crystal	symmetry	case	method	enthalpy relative to the P63/mmc structure [meV/atom]
delta-NbN	-	at a pressure of 1.5 GPa	RPA@r²SCAN	-36.24
Pt₂In	No. 225	at a pressure of 15 GPa	PET-MAD-S 1.6 (machine-learned potential)	394.2